Calculated properties

[LAK on r2SCAN geometries] amorphous In-Ga-Zn oxide (In:Ga:Zn = 1:2:1), O atom (bonded to 3 Ga and 1 Zn; to 3 Ga without the defect; 2.39 Å from the defect) at an O vacancy (charge +2; the missing O was bonded to 2 Ga and 2 Zn; nearest metals Ga at 2.1 Å, Zn at 2.2 Å, Zn at 2.5 Å, Ga at 2.6 Å and Ga at 3.4 Å) (remark: such values missed their lab check; a learned potential made the glass): C_Q(¹⁷O) = -3.93 MHz
[DD-r2SCAN] Ga1 N1, beryllium–iron defect pair (Beᵢ–Fe_Ga), lowest formation energy configuration for each q (remark: not checked against measurements): (+1/+2) CTL above the VBM = 1.51 eV, d(E_T − E_V)/dp, +2/+1 level = -4 meV/GPa, linear pressure coefficient of E_CBM − ε(+2/+1) = 42 meV/GPa
[r2SCAN+rVV10] amorphous SiO₂ with 4.1 OH/nm², band of the rock of CH2 bonded to C and N (mixed with the rock of CH3 bonded to C; 2 modes per cell) at the reacting site after the step O-H* + SiMe3(NEt2) → O-SiMe2(NEt2)* + CH4, lateral cell size 1.5 nm² (remark: such values missed their lab check in r2SCAN+rVV10; one small patch, and a learned potential made the glass; the product may have lower forms): lower end of the band's harmonic frequency range = 785 cm-1, harmonic frequency ω of the band's highest-frequency mode = 794 cm-1
[r2SCAN+rVV10] ZnEt2 adsorbed on amorphous Si3N4 with 4.3 F and 4.3 NH per nm², coverage 0.86 × 10¹⁴ cm⁻², molecular state (remark: one small patch, and a learned potential made the glass; the surface is metastable, as it has a lower form): adsorbate charge state from Bader charge analysis (net charge, electron gain negative) = 0.02 e, vacuum level shift ΔE_vac due to adsorption = -0.06 eV
[r2SCAN ΔSCF on r2SCAN+rVV10 geometries] hydroxylated monoclinic HfO2(001), with 7.6 bridging OH per nm², surface Hf atom (bonded to 6 O, and to Cl of the adsorbate; 1.1 Å below the adsorbate-free surface's top heavy atom; one of 2 alike) beside intact adsorbed HfCl4, coverage 0.95 per nm² (remark: its lab check passed, but had no case like this; partly dissociated, with a bond stretched by over 18%; its calibration, in a metal, may not carry over; less sure for a transition metal in a compound): binding energy E_b of the hafnium 4f7/2 level with respect to the vacuum level of the surface without adsorbates (calibrated to one measured line) = 21.34 eV
[ωB97M-V//r2SCAN+rVV10] adsorption structure of SiH₂Cl₂ on bare, non-hydroxylated α-Al₂O₃(11̄02), coverage 0.82 × 10¹⁴ cm⁻², molecular state (remark: not checked against measurements): E_slab+ads − E_slab − E_ads,free = -2.30 eV
[DFT-HSE06] monoclinic ZrO₂ in P2₁/c, iridium dopant on a zirconium site, charge +2, spin 3/2, about C1 symmetry, nucleus: O with 1 Ir at 1.87 Å and 2 Zr at 2.18 to 2.25 Å, 1.87 Å from the atom with the most spin: ¹⁷O Fermi contact term = -8.45 MHz, A_dip(¹⁷O) (A∥ = A_iso + 2A_dip) = 8.06 MHz, electric quadrupole interaction constant eQV_zz/h of O-17 = -5.36 MHz, EFG asymmetry parameter η = 0.17, net spin within the atom's Voronoi cell = 0.272 electrons, PAW-sphere s spin population of the atom = 0.005 electrons
[DFT-r2SCAN] Al1 N1 Ti2 in P6₃/mmc, osmium dopant on a nitrogen site (remark: not checked against measurements): solution energy of Os relative to bulk Os and N₂ = 8.85 eV
[HSE06 on r2SCAN geometries] amorphous InGaZnO4, Zn atom (bonded to 5 O; 3.68 Å from the defect) at an O vacancy with one H 2.4 Å away (charge -1; as H on metal; the missing O was bonded to 3 In and 1 Ga; the metals nearest to the vacant site are Ga at 1.4 Å, In at 1.9 Å, In at 2.1 Å, In at 2.5 Å and Ga at 3.4 Å) (remark: such values missed their lab check; a learned potential made the glass; it may ionize in a larger cell; metals trap two of the electrons, and in HSE06 such forms are almost never as stable as charge +1): zinc-67 quadrupolar coupling C_Q = 28.4 MHz
[rev-vdW-DF2] subsurface interstitial S under the Si-terminated MnP-type RhSi(011) surface, axes b < a < c, 1.3 S atoms/nm², most stable site 2.15 to 4.3 Å deep (remark: a whole plane shifted sideways, so it may depend on the slab's size): maximum atomic displacement d_max in the host = 1.16 Å, lattice distortion energy of the host = 3.53 eV
[rev-vdW-DF2] pristine Ru(0001), band of the O-C stretch of CH2 bonded to O and Ru (mixed with the wag of CH2 bonded to O and Ru; one mode per cell) at the reacting site after the step OMe* → H2C=O* + H* (earlier: OMe is adsorbed alone), lateral cell size 1.0 nm² (remark: such values missed their lab check in r2SCAN+rVV10; the product may have lower forms): harmonic frequency = 902 cm-1
[transition-state theory on rev-vdW-DF2//r2SCAN+rVV10] amorphous Si₂N₂O with surface concentrations [NH₂] = 1.7 nm⁻², [OH] = 3.4 nm⁻² and [NH] = 3.4 nm⁻², etch step (*NH)(*O)SiF2 + HF(g) → (*O)SiF3···*NH2 (HF adding across the Si-N back bond; once the site has reacted with 1 HF), Si center with initial d(Si–F) = 1.58, 1.60 Å, d(Si–O) = 1.62 Å and d(Si–N) = 1.68 Å, cell area 1.18 nm² (remark: r2SCAN+rVV10 missed its lab check on barriers; a higher saddle may lie on the way; its edge-sharing tetrahedra may be unusually reactive; one patch of a glass that a learned potential made; one site of one small amorphous model; the surface is metastable, as it has a lower form): log10(k/s⁻¹) for barrier crossing from the adsorbed state at 25 °C = -10.1, log10(k/s⁻¹) for barrier crossing from the adsorbed state at 250 °C = -0.5, log10(k/s⁻¹) for barrier crossing from the adsorbed state at 600 °C = 4.6